DFT results

We ran LAK on r2SCAN geometries on a Zn atom (bonded to 5 O; 3.42 Å from the defect) at an O vacancy (charge 0; the missing O was bonded to 1 In and 2 Zn; nearest metals Zn at 1.9 Å, In at 1.9 Å, Zn at 2.3 Å, Ga at 2.8 Å and Ga at 3.0 Å) in am-InGaZnO<sub>4</sub> (remark: such values missed their lab check; a learned potential made the glass; the sign means little, as η is near 1) and found that its quadrupole coupling C_Q of ⁶⁷Zn is 24.8 MHz.
We ran LAK on r2SCAN geometries on a Zn atom (bonded to 4 O; 3.71 Å from the defect) at an O vacancy (charge 0; the missing O was bonded to 1 In and 3 Zn; nearest metals Zn at 1.8 Å, Zn at 1.8 Å, Zn at 1.8 Å, In at 2.2 Å and Zn at 3.1 Å) in amorphous oxide of In and Zn in the atomic ratio 1:3 (remark: such values missed their lab check; a learned potential made the glass; includes a lasting rearrangement of the glass) and found that its quadrupole coupling C_Q of ⁶⁷Zn is 22.2 MHz.
When a Zn atom (bonded to 3 O and 1 H; to 4 O without the defect; 1.74 Å from the defect) at an O vacancy holding two H (charge 0; as two H on metals; the missing O was bonded to 1 In, 1 Ga and 2 Zn; nearest metals Ga at 1.9 Å, Zn at 2.1 Å, Zn at 2.1 Å, In at 2.4 Å and Zn at 3.3 Å) in amorphous In-Ga-Zn oxide (In:Ga:Zn = 2:1:3) is calculated with DFT-r2SCAN (remark: such values missed their lab check; a learned potential made the glass), the quadrupole coupling C_Q of ⁶⁷Zn is 20.9 MHz and the field-gradient asymmetry η is 0.41.
We ran HSE06 on r2SCAN geometries on a Zn atom (bonded to 4 O at 1.91 to 2.06 Å) in amorphous oxide with a metal composition of In:Ga:Zn = 1:1:4 (sample 2, generated by quenching, no defect introduced) (remark: such values missed their lab check; a learned potential made the glass) and found that its quadrupole coupling C_Q of ⁶⁷Zn is 23.4 MHz.
When a Zn atom (bonded to 4 O; 2.91 Å from the defect) at an O vacancy holding one H (charge -1; as H on metal; the missing O was bonded to 1 Ga and 2 Zn; nearest metals Zn at 1.6 Å, Zn at 1.9 Å, Ga at 2.0 Å, Zn at 2.9 Å and Ga at 3.3 Å) in amorphous oxide with a metal composition of In:Ga:Zn = 1:1:2 is calculated with DFT-r2SCAN (remark: such values missed their lab check; a learned potential made the glass; it may ionize in a larger cell; metals trap two of the electrons, and in HSE06 such forms are almost never as stable as charge +1), the quadrupole coupling C_Q of ⁶⁷Zn is -26.3 MHz and the field-gradient asymmetry η is 0.56.
We ran r2SCAN with semicore states on a Zn atom (bonded to 4 O at 1.89 to 2.08 Å) in amorphous In-Ga-Zn oxide (In:Ga:Zn = 1:3:2) (defect-free, quenched sample 2) (remark: such values missed their lab check; a learned potential made the glass) and found that its quadrupole coupling C_Q of ⁶⁷Zn is 16.4 MHz.
When a Zn atom (bonded to 5 O at 1.99 to 2.22 Å) in amorphous In-Zn oxide (In:Zn = 2:1) (defect-free, quenched sample 1) is calculated with LAK on r2SCAN geometries (remark: such values missed their lab check; a learned potential made the glass), the quadrupole coupling C_Q of ⁶⁷Zn is 10.2 MHz.